DFT results

| Formula | Symmetry | Case | Functional | Remark | Result |
|---|---|---|---|---|---|
| (1 0 0)-oriented Nb<sub>7</sub>Ru surface | I4/mmm | 11.4-Å-thick slab | DFT-PBEsol | doubtful | average DOS within approximately ±0.2 eV of the Fermi level 0.853 states/eV per atom |
| PdNF | P-1 | O<sub>F</sub> defect, 1 in every 12 substituted | DFT (r2SCAN) | - | average DOS within approximately ±0.4 eV of the Fermi level 0.290 states/eV per atom |
| SrPd<sub>4</sub>In<sub>6</sub> | I-42m | Zn<sub>Pd</sub> defect, 1 in every 12 substituted | optB88-vdW | - | average DOS within approximately ±0.4 eV of the Fermi level 0.410 states/eV per atom |
| ZrPt8 | I4/mmm | (110) surface, 11.9 Å film | DFT-PBEsol | - | surface energy γ 2.08 J/m2 |